DFT results

Compound & System & Theory & Remark & Quadrupole coupling C_Q of ¹¹⁵In [MHz] & Field-gradient asymmetry η \\
\hline
InGaZnO$_4$ (amorphous, quench rate = 270 K/ps) & In atom (bonded to 6 O at 2.06 to 2.30 Å), undefected host, quenched structure no. 2 & r²SCAN & such values missed their lab check, which had only other elements; a learned potential made the glass & 181 & 0.74 \\